Si2Te3 (P-3)
functional: HSE06
net magnetization: 0.00 Bohr magnetons per atom

Cs2CuBi (Cmcm)
functional: PBEsol
formation energy per atom: -0.21 eV per atom

SrCaTiO4 (P4/nmm)
functional: r2SCAN
formation energy per atom: -3.34 eV per atom

Zn4Sb2Te3 (P2221), (120) surface
functional: r2SCAN+rVV10
IP: 5.06 eV

Sr2Mg12Mn4Rh9Pd8 (P-3m1), orbitals: Mg Mn Pd Rh Sr
functional: r2SCAN+rVV10
monolayer Rh(d) PDOS fraction at EF: 35 %
Sr s-orbital weight at EF in the free-standing layer: 4 %
monolayer Sr(d) PDOS fraction at EF: 8 %

CsZr6O6N3 (P-31m)
functional: r2SCAN
shear modulus μ: 36 GPa
Young's modulus of elasticity: 93 GPa

LiAlSnSiN4 (I-4)
functional: r2SCAN
formation energy per atom: -0.95 eV per atom

Tl2HfO3 (Pnma)
functional: r2SCAN+rVV10
net magnetization: 0.00 Bohr magnetons per atom